Computed values

Calculations on SrAu4In6 intermetallic [I-42m] with r2SCAN meta-GGA yield a width of hyperbolic range of 0.00 eV and a mean interband ε2 from 800 to 2500 nm of 54. With r2SCAN meta-GGA, we obtain for NiZnSb2 (nickel zinc antimonide) [P-3m1] a unscreened plasma energy of free electrons of 4.99 eV, a least unscreened plasma energy over polarisations of 4.51 eV, a lowest plasmon of 15.55 eV, a plasmonic quality −ε1/ε2 at 633 nm of 0.65, a sunlight absorbed by an opaque piece of 34 % and a daylight through a 10 nm film of 23 %. Calculations on NaRuO3 (sodium ruthenium oxide) [R-3] with r2SCAN meta-GGA yield an electrons per atom (filled shells, Ru 4d) of 5.6, a band centre from the valence band top (filled shells, Ru 4d) of -4.30 eV, an electrons per atom (filled shells, O 2p) of 4.9 and a band centre from the valence band top (filled shells, O 2p) of -3.48 eV. With r²SCAN+U, we obtain for Cu3(TeO3)Cl3 [P-1] a volume of 17.5 Å³ per atom.